Calculated properties

Crystal	Space group	Case	Method	Calculated energy band gap [eV]
GaIn$_4$PSb$_4$	Cm	(010)-oriented surface, 6.7 Å slab	HSE	0.82